First-principles data

According to ωB97M-V/C-PCM//B3LYP-D4, H<sub>3</sub>PO<sub>4</sub>-promoted hydrolytic cleavage of the Si–O bond of Si(NH<sub>2</sub>)<sub>2</sub>(OH)-OSiH<sub>3</sub> (a cluster representing silicon oxynitride) in water (3 further explicit waters, etchant at 1 mol/L, associative path) (remark: this method missed its lab check; probably overstates the barrier, as another protonated group would leave first) has a ΔG‡(25 °C, largest rise from reactants or any earlier minimum) of 55.4 kJ mol⁻¹ and a log10 k (Eyring, per bond, k in s⁻¹, 25 °C, 1 M etchant) of 3.1.

At the LC-ωPBE-D3(BJ)/SMD//B3LYP-D4 level, Si-H bond cleavage in Si(GeH<sub>3</sub>)<sub>2</sub>(OH)-H (a cluster model of SiGe) by F⁻ in aqueous solution (3 further explicit waters, etchant at 1 mol/L, associative path) (remark: this method missed its lab check; rough, as its top isn't a saddle) shows a ΔG‡(25 °C, largest rise from reactants or any earlier minimum) of 99.2 kJ mol⁻¹ and a log10 k (Eyring, per bond, k in s⁻¹, 25 °C, 1 M etchant) of -4.6.